[SCAN] tantalum titanium carbide Ta3TiC4 in #221: calculated VBM–CBM gap = 0.0 eV
[PBE+D3] cubic gallium arsenide, +2.25% shear strain between [110] and [001]: calculated VBM–CBM gap = 0.2 eV; vs experimental value: unstrained GaAs (zincblende, F-43m): band gap 1.4 eV
[DFT (PBEsol)] Al2AsP in #115, 1 + 1 superlattice: calculated VBM–CBM gap = 1.1 eV
[GW (G0W0 from LDA)] ZB indium phosphide, -2.25% uniaxial strain along [001], other dimensions held: calculated VBM–CBM gap = 1.3 eV; vs experimental value: unstrained InP (cubic (-43m), F-43m): band gap 1.35 eV
[hybrid DFT (HSE06)] antifluorite sodium sulphide in #225: calculated VBM–CBM gap = 3.5 eV